compound  system  theory  remark  result
polar o-phase (Pca21) HfO2 (101) film with 8 layers of metal ions and vacuum on both sides  polar axis c, with 2 × (OH⁻ added on the positive face and H⁺ added on the negative face) per 36 Å² cell  r2SCAN on r2SCAN+rVV10 geometries  not checked against measurements  energy of the crystal that it was cut from relative to the bulk monoclinic (P21/c) phase 61.7 meV per cation
polar o-phase (Pca21) ZrO2 (111) film with 5 layers of metal ions and vacuum on both sides  polar axis c, 1×2 cell, with 3 × (F⁻ added on the positive face and O replaced by F on the negative face) per 92 Å² cell  LDA on r2SCAN+rVV10 geometries  not checked against measurements  energy of the crystal that it was cut from relative to the bulk monoclinic (P21/c) phase 40.1 meV per cation; vacuum level at the polarization's positive face minus that at its negative face 0.33 eV